Calculated properties

## tetragonal Gd2CuO4 in I4/mmm, uniaxial strain ∥ [110]: -1%
GGA-PBEsol results
highest spin moment of any atom: 6.772 μ_B
elastic strain energy: 1.369 meV per atom
uniaxial stress (tension positive): -3.218 GPa

## orthorhombic WCrO4 in Cmmm
PBE+U results
highest spin moment of any atom: 2.990 μ_B

## MnZn2Te3 in Cm, +0.8% uniaxial strain along [100]
GGA-PBE results
highest spin moment of any atom: 4.155 μ_B
elastic strain energy: 0.288 meV per atom
uniaxial stress (tension positive): 0.382 GPa

## WFeCu2Sb2 in P4mm, +3% uniaxial strain along [110]
GGA-PBE results
highest spin moment of any atom: 2.064 μ_B

## CdI2-type VCl2 in P-3m1
LDA results
remark: not the ground state
highest spin moment of any atom: 3.067 μ_B

## tetragonal LaMn4Sn2 in I4/mcm
GGA-PBE results
highest spin moment of any atom: 1.670 μ_B

## monoclinic CuMnTi2F11 in C2/m
PBE+U results
highest spin moment of any atom: 4.670 μ_B

## rhombohedral Gd2GaAlO6 in R-3
GGA-PBE results
highest spin moment of any atom: 6.798 μ_B